Formula, Space group, Theory, Formation enthalpy [eV per atom]
B2 AgGd, Pm-3m, LDA, -0.31
W₂MoO₉, "Cmmm, No. 65", GGA-PBEsol, -2.11